First-principles data

We ran LAK on r2SCAN geometries on an In atom (neighbours O at 2.11, 2.14, 2.16, 2.17, 2.25 and 2.30 Å; nearest metal Zn at 3.06 Å; 2.96 Å from the defect) at interstitial H (charge 0; as H on metal; nearest metals Zn at 1.8 Å, In at 2.7 Å, In at 3.0 Å, Zn at 3.4 Å and Zn at 3.5 Å) in low-density non-crystalline InGaZnO$_{4}$ (mass density 5.24 g/cm³) (remark: a learned potential made the glass; this form is never the stable one in HSE06) and found that its spin-up minus spin-down s-electron count in the atomic PAW sphere is -0.001 electrons, its p-orbital spin population in the atom's PAW sphere is -0.002 electrons and its on-site d spin population (PAW sphere) is -0.001 electrons.